When the initial uptake of tetrakis(tert-butoxo)hafnium after the inhibitor acetylacetone (enol) (100 Pa; a full layer wherever it stays) on clean Cu(111) vs. a-Si3N4, σ(NH2) = 4.3 nm⁻², σ(NH) = 4.3 nm⁻² (precursor at 10 Pa) is calculated with transition-state theory on rev-vdW-DF2//r2SCAN+rVV10 (no better than guessing on published processes) (remark: this method missed its lab check on sticking probabilities; first steps on ideal surfaces, not a film's selectivity; one patch of a glass that a learned potential made; the slab has a lower form; this approach missed its lab check on selectivity; uptake on Cu(111) may be too high), the log10 uptake rate on Cu(111) minus log10 uptake rate on Si3N4 at 150 °C is -2.0.